a free-standing (011) film of 3 cation layers cut from antipolar orthorhombic (Pbca) Hf0.5Zr0.5O2, indexed on a 10.0 × 5.2 × 5.1 Å cell, Hf and Zr in alternate planes, bare | LDA on r2SCAN+rVV10 geometries (remark: not checked against measurements) | energy of the parent bulk crystal relative to the bulk monoclinic (P21/c) phase: 26.8 meV per cation
unsupported 2-cation-layer ZrO2 (101) slab cleaved from the tetragonal P42/nmc phase, bare slab, lateral cell dimensions optimized, areas based on the original cut, indices in the 3.6 × 3.6 × 5.2 Å basis | one-shot HSE06 on r2SCAN+rVV10 orbitals and geometries (remark: not checked against measurements) | energy of the parent bulk crystal relative to the bulk monoclinic (P21/c) phase: 96.6 meV per cation
unsupported 8-cation-layer HfO2 (100) slab cleaved from the tetragonal P42/nmc phase, bare surfaces, 2 × 1 lateral supercell, indices for lattice parameters 3.6, 3.6 and 5.2 Å | r2SCAN on r2SCAN+rVV10 geometries (remark: not checked against measurements) | energy of the parent bulk crystal relative to the bulk monoclinic (P21/c) phase: 147.5 meV per cation